Crystal & System & Theory & Remark & Oxygen-17 quadrupolar coupling C_Q [MHz] \\
\hline
low-density a-InGaZnO₄ (ρ = 5.24 g/cm³) & O atom (bonded to 1 In and 3 Zn; 3.96 Å from the defect) at interstitial H (charge -1; as H on metal; nearest metals In at 1.8 Å, In at 1.9 Å, Zn at 2.6 Å, Ga at 2.8 Å and In at 3.4 Å) & HSE06 on r²SCAN geometries & such values missed their lab check; a learned potential made the glass; usually not the lowest form at this charge; includes a lasting rearrangement of the glass & 2.06 \\